Calculated properties

[r2SCAN+rVV10] GeClF₂ (I4/mcm, tetragonal): ρ = 3.40 g/cc, signed distance to the hull of all other phases (positive above) = 263 meV/atom, cohesive energy Ec = 3.55 eV atom⁻¹, Fermi-level density of states = 0.15 per eV per atom
[r²SCAN] Li2MgTiO4 (Pmn21): ρ = 2.82 g/cc, signed distance to the hull of all other phases (positive above) = 49 meV/atom, cohesive energy Ec = 5.46 eV atom⁻¹
[r²SCAN] Sc₄As₃ (I4̄3d, cubic): ρ = 4.91 g/cc, signed distance to the hull of all other phases (positive above) = 46 meV/atom, cohesive energy Ec = 4.89 eV atom⁻¹, Fermi-level density of states = 0.64 per eV per atom
[r²SCAN] Pd3Pb2S2 (R-3m): ρ = 9.09 g/cc, signed distance to the hull of all other phases (positive above) = 9 meV/atom, cohesive energy Ec = 3.89 eV atom⁻¹, Fermi-level density of states = 0.26 per eV per atom; vs experiment: Pd3Pb2S2 (laflammeite, monoclinic): density 9.41 g/cm³ (natural mineral, calculated from X-ray cell)
[r²SCAN] FeAl₃ (P4₂/mnm, tetragonal): ρ = 3.73 g/cc, signed distance to the hull of all other phases (positive above) = 19 meV/atom, cohesive energy Ec = 4.07 eV atom⁻¹; vs experiment: FeAl3 (C2/m): density 3.89 g/cm³
[r2SCAN+U] KY₂CuO₄ (P3̄m1, trigonal): ρ = 4.56 g/cc, signed distance to the hull of all other phases (positive above) = 27 meV/atom
[r2SCAN+rVV10] AuSbTe (P213): ρ = 9.33 g/cc, signed distance to the hull of all other phases (positive above) = 70 meV/atom, cohesive energy Ec = 3.09 eV atom⁻¹, Fermi-level density of states = 0.50 per eV per atom
[r2SCAN+rVV10] Au₂SbAsTe₂ (Cc, monoclinic): ρ = 8.92 g/cc, signed distance to the hull of all other phases (positive above) = 6 meV/atom, cohesive energy Ec = 3.13 eV atom⁻¹
[r²SCAN] NaY2S3 (P63/mmc): ρ = 3.69 g/cc, signed distance to the hull of all other phases (positive above) = 28 meV/atom, cohesive energy Ec = 5.19 eV atom⁻¹, Fermi-level density of states = 0.22 per eV per atom
[r²SCAN] GeSe (R3m): ρ = 5.28 g/cc, signed distance to the hull of all other phases (positive above) = 68 meV/atom, cohesive energy Ec = 3.37 eV atom⁻¹; vs experiment: GeSe (Pnma): density 5.6 g/cm³, cohesive energy 642 kJ/mol (heats of formation)
[r²SCAN] AgSi2As3 (Cc): ρ = 4.84 g/cc, cohesive energy Ec = 3.49 eV atom⁻¹
[r2SCAN+rVV10] Na₂SbBr₅ (P1̄, triclinic): ρ = 3.82 g/cc, signed distance to the hull of all other phases (positive above) = 31 meV/atom, cohesive energy Ec = 2.75 eV atom⁻¹